Simulation summary

When an O atom (neighbours Ga at 1.88 Å (which has 4 O), Zn at 1.98 Å (4 O), In at 2.11 Å (5 O)) in a-InGaZnO₄ obtained at a quenching rate of 270 K ps⁻¹ (defect-free, quenched sample 7) is calculated with LAK ΔSCF on r2SCAN geometries (remark: not checked against measurements; a learned potential made the glass), the core-level O 1s binding-energy shift (relative to its element's mean in the defect-free film) is -0.04 eV.